Task: estimate the DFT-LDA result for a neutral vacancy on the Sn sublattice (4-fold site) in Sn₇Rh₃ (#229) (40-atom cell).
Answer: density of states within about 0.4 eV of the Fermi energy 0.390 states/eV per atom

Q: What does GGA-PBEsol give for TiNb2Ru4Al (R-3m)?
A: The density of states within about 0.4 eV of the Fermi energy is 0.571 states/eV per atom.

Q: What does rVV10 give for Sb₃AsTe₃ (#12)?
A: The density of states within about 0.4 eV of the Fermi energy is 0.182 states/eV per atom.

Q: What does GGA-PBEsol give for WC-type vanadium nitride?
A: The density of states within about 0.4 eV of the Fermi energy is 0.239 states/eV per atom.

Task: estimate the optB86b-vdW result for AlZnBa₄ (#123).
Answer: density of states within about 0.4 eV of the Fermi energy 0.977 states/eV per atom

Task: estimate the v2-sregTM result for a substitutional Si impurity at the Al site in AlZnFe₂ (#123) (1 in 8).
Answer: density of states within about 0.4 eV of the Fermi energy 0.612 states/eV per atom, degree of spin polarisation around E_F -49.89 %, net spin magnetic moment per cell 32.41 μB and max. atomic spin moment m_s 2.117 μB

Task: estimate the HSEsol result for a substitutional As impurity at the Se site (site 1 of 3) in Sn₂TaS₃Se₃ (#156) (1 in 12).
Answer: density of states within about 0.4 eV of the Fermi energy 0.235 states/eV per atom

Q: What does HSE12 give for Be substituting for Fe in FeB (Cmcm) (1 in 12)?
A: The density of states within about 0.4 eV of the Fermi energy is 0.215 states/eV per atom, the degree of spin polarisation around E_F is -12.07 %, the net spin magnetic moment per cell is 27.04 μB and the max. atomic spin moment m_s is 2.827 μB.